Computed values

We ran DFT-PBEsol on Cu4V3 [P6/mmm, hexagonal] and found that its compression modulus is 164 GPa.
We ran PET-MAD-S 1.6 (machine-learned potential) on TlVF6 [R-3m] and found that its compression modulus is 19 GPa.